Calculated properties

Crystal, Case, Theory, Remark, Result
a-SiO2 with an OH site density of 4.1 sites/nm², "inhibitor layer of hexafluoroacetylacetone (enol) (bound by Hhfac + OH* → C5HO2F6* + H2O), 1.45 nm² supercell", ωB97M-V//r2SCAN+rVV10, r2SCAN+rVV10 missed its lab check on layers' densities and losses; one patch of a glass that a learned potential made; the full layer is unfavourable at 200 °C and 100 Pa; the slab has a lower form; this layer may not form, reaction energy per added molecule (from 2.1 to 2.8 per nm²) 0.33 eV; reaction energy per added molecule (from 2.8 to 3.4 per nm²) 0.61 eV
bare α-Al2O3(0001), "ordered monolayer of the alcohol C10H5F17O (R-OH → RO* + H*, R = 1H,1H,2H,2H-perfluorodecyl, H* on a surface anion)", BEEF-vdW on rev-vdW-DF2 geometries, "not checked against measurements; a small difference, which magnifies errors; at one density or more, a surface atom has sunk, which raises the work function, and another form may be as low", "reaction energy per added molecule (on going from 2.04 to 2.56 per nm², negative if favourable) -0.5 eV"
pristine m-HfO2(-111), "ordered monolayer of the alcohol C10H5F17O (R-OH → RO* + H*, R = 1H,1H,2H,2H-perfluorodecyl, H* on a surface anion)", rev-vdW-DF2, "not checked against measurements; a small difference, which magnifies errors; at one density or more, protons moved, so the layer isn't quite the equation's product", "reaction energy per added molecule (on going from 2.29 to 3.44 per nm², negative if favourable) -1.7 eV"